Calculated properties

Within r²SCAN, a (10-10)-oriented TiNb2O6 surface (P321) is found to have a surface formation energy of 1.10 J/m^2. Hf3Fe2Si3 (Cmcm) was studied in LDA, where its average volume per atom equals 14.5 Å³/atom. Pu2Ni2Sn (P4/mbm) was studied in r²SCAN+rVV10, where its maximum magnetic moment on an individual atom equals 4.59 μB, its magnetisation μ_0M equals 0.00 T, its absolute value of the spin polarization at E_F equals 0.00 % and its E(lowest non-FM order) − E(FM) equals -16 meV per magnetic atom. Within r²SCAN, La31Y (Pm-3m) is found to have a calculated density of 6.19 g/cm³, an atomisation energy per atom of 3.92 eV/atom and a density of states at the Fermi level of 1.92 per eV per atom. Within r²SCAN, tetragonal BaWO4 is found to have a self-trapped hole level depth of 2.29 eV and a self-trapped hole (STH) binding energy of 0.597 eV. BiCdO2Cl (P21/m) was studied in HSE, where its theoretical electronic band gap equals 4.17 eV. CdAlSbTe (R3m) was studied in HSEsol, where its theoretical minimum direct band gap equals 1.81 eV, its theoretical band gap with SOC equals 1.54 eV, its calculated density equals 5.20 g/cm³ and its energy relative to competing phases equals 15 meV per atom. Hf3Ni2Si3 (Cmcm) was studied in r²SCAN, where its calculated density equals 10.16 g/cm³, its energy relative to competing phases equals -1 meV per atom, its atomisation energy per atom equals 6.20 eV/atom and its density of states at the Fermi level equals 0.40 per eV per atom. When it is measured, the density is 9.97 g/cm³ (orthorhombic, X-ray density, X-ray diffraction). Within r²SCAN+U+rVV10, BaNi4O8 (R-3m) is found to have a calculated density of 4.73 g/cm³ and an energy relative to competing phases of 76 meV per atom. Ag2BeSiS4 (I-4) was studied in r²SCAN, where its optical dielectric constant calculated with r2SCAN equals 5.85. Ta3SI4Cl3 (P3m1) was studied in the study of doping limits (r²SCAN+rVV10, against HSE06's band edges), where its n-type pinning energy below the CBM equals 0.33 eV and its E_F − E_V at the p-type doping limit equals 0.20 eV. a (010)-oriented SrAg2GeS4 surface (I222) was studied in r²SCAN+rVV10, where its ionization potential (IP) equals 5.53 eV.